Computed values

formula	space group	functional	remark	net magnetic moment μ [μB per atom]
NH4FePO4·H2O	Pc, No. 7	r2SCAN+U+rVV10	-	0.00
Ag2F3	R-3c	DFT-r2SCAN	-	0.20
Ruddlesden–Popper NaLaTiO4	-	DFT-r2SCAN	-	0.00
Ti2Ga	P63/mmc	DFT-r2SCAN	-	0.25
Mn2FeB2	P4/mbm, No. 127	DFT-r2SCAN	-	1.31
As2S5	Fdd2, No. 43	r2SCAN+rVV10	-	0.00
half-Heusler TiPdSn	-	DFT-HSE06	-	0.00
LuIrPtSi2	P4/nmm, No. 129	DFT-r2SCAN	-	0.00
Cu2CdSiTe2Se2	C2, No. 5	DFT-r2SCAN	-	0.00
LiTiVO4	P4322	r2SCAN+U	-	0.00
Tl2O3	Ia-3	DFT-r2SCAN	-	0.00
HfTi2C3	P-3m1, No. 164	DFT-r2SCAN	-	0.00
rhombohedral Bi	R-3m, No. 166	DFT-r2SCAN	-	0.00
ZrMnOs	Imma	DFT-r2SCAN	-	0.00
Cu3ZnV4O14	P1, No. 1	r2SCAN+U	the magnetic order is undecided	0.05
Ca5Ir19P12	P-62m, No. 189	DFT-r2SCAN	-	0.00
BiInS2	P21/m, No. 11	r2SCAN+rVV10	-	0.00
ABW-type RbAlSiO4	-	DFT-r2SCAN	-	0.00
TaCo2B2	I4/mmm, No. 139	DFT-r2SCAN	-	0.00
KCuHfS3	Cmcm, No. 63	DFT-r2SCAN	-	0.00
Li4Fe3AlO8	R-3m	r2SCAN+U	-	0.00
Ti2N2F	I4/mmm	DFT-r2SCAN	-	0.00
Ca5(BO3)3F	Cm, No. 8	DFT-r2SCAN	-	0.00
K2Al2Sb2O7	P-3m1, No. 164	DFT-r2SCAN	-	0.00